bare TiN(100) compared with a-Si3N4 terminated by 4.3 NH2 and 4.3 NH groups per nm², initial uptake of bis(cyclopentadienyl)ruthenium after the inhibitor butanethiol (100 Pa; a full layer wherever it stays), precursor pressure of 10 Pa by transition-state theory on r2SCAN+rVV10 (no better than guessing on published processes) (remark: this method missed its lab check on sticking probabilities; first steps on ideal surfaces, not a film's selectivity; one patch of a glass that a learned potential made; the slab has a lower form; this approach missed its lab check on selectivity; uptake on TiN(100) is rough) => decimal log of the ratio of uptake rates on TiN(100) and on Si3N4 at 150 °C -43.6, decimal log of the ratio of uptake rates on TiN(100) and on Si3N4 at 250 °C -35.1, decimal log of the ratio of uptake rates on TiN(100) and on Si3N4 at 350 °C -29.3